Computed values

| Formula | Symmetry | Theory | Result |
|---|---|---|---|
| AgW6Te6 | C2/m | r2SCAN+rVV10 | states at the Fermi level per eV per atom of its element (Ag 4d) 0.086; states at the Fermi level per eV per atom of its element (W 5d) 0.19; states at the Fermi level per eV per atom of its element (Te 5s) 0.003; states at the Fermi level per eV per atom of its element (Te 5p) 0.31 |
| Sr2Ni3PtSb4 | P-4m2 | r2SCAN meta-GGA | unscreened plasma energy of free electrons 4.04 eV; least unscreened plasma energy over polarisations 2.91 eV; lowest plasmon 14.16 eV; plasmonic quality −ε1/ε2 at 633 nm 0.28; sunlight absorbed by an opaque piece 44 %; daylight through a 10 nm film 44 % |
| Cu<sub>3</sub>AgAu<sub>4</sub> | Pmma | r2SCAN meta-GGA | unscreened plasma energy of free electrons 7.77 eV; least unscreened plasma energy over polarisations 7.65 eV; plasmonic quality −ε1/ε2 at 633 nm 1.2; sunlight absorbed by an opaque piece 22 %; daylight through a 10 nm film 39 %; width of hyperbolic range 0.00 eV |
| K<sub>2</sub>NpPuSe<sub>4</sub> | P2/m | HSE06 hybrid DFT | computed least direct gap 1.56 eV |
| C38H22Br2N2O6Zn | P-1 | r2SCAN+rVV10 | distance to the next valence band 0.08 eV |
| La<sub>3</sub>SiN | Pnma | r2SCAN+rVV10 | absorption of a small sphere in water (400 to 700 nm) 18 μm²/μm³; absorption of a small sphere in water (700 to 1350 nm) 7.2 μm²/μm³ |
| Mg2TiRh2 | Cmmm | r2SCAN meta-GGA | interband ε2 (0.5 eV) 54; interband ε2 (0.75 eV) 41; interband ε2 (1 eV) 33; interband ε2 (1.25 eV) 41; interband ε2 (1.5 eV) 30; interband ε2 (2 eV) 19 |
| Mg<sub>3</sub>MnO<sub>4</sub> | Cmmm | r2SCAN+U | electrons per atom (filled shells, Mn 3d) 5.2; band centre from the valence band top (filled shells, Mn 3d) -2.68 eV; electrons per atom (filled shells, O 2p) 5.5; band centre from the valence band top (filled shells, O 2p) -3.90 eV |
| RbAgCeBr<sub>6</sub> | P-31c | r2SCAN+rVV10 shifted to the HSE06 gap | refractive index at long wavelengths 1.93; electronic permittivity 3.74; refractive index at 589 nm 2.27; birefringence at long wavelengths 0.116; birefringence at 589 nm 0.434; onset of direct absorption at 1 per μm 1.95 eV |
| Co<sub>2</sub>NiSb<sub>6</sub> | P-31m | r2SCAN meta-GGA | interband ε2 (0.5 eV) 36; interband ε2 (0.75 eV) 28; interband ε2 (1 eV) 25; interband ε2 (1.25 eV) 25; interband ε2 (1.5 eV) 30; interband ε2 (2 eV) 39 |
| In<sub>2</sub>NpBr<sub>8</sub> | C2/m | r2SCAN+rVV10 | nearest neighbours (In–Br) 2.47 Å; nearest neighbours (Np–Br) 2.67 Å |
| Sr<sub>2</sub>AgSi<sub>3</sub> | Fmmm | r2SCAN meta-GGA | elastic constant (C11) 162 GPa; elastic constant (C12) 23.0 GPa; elastic constant (C13) 36.4 GPa; elastic constant (C22) 95.4 GPa; elastic constant (C23) 21.7 GPa; elastic constant (C33) 164 GPa |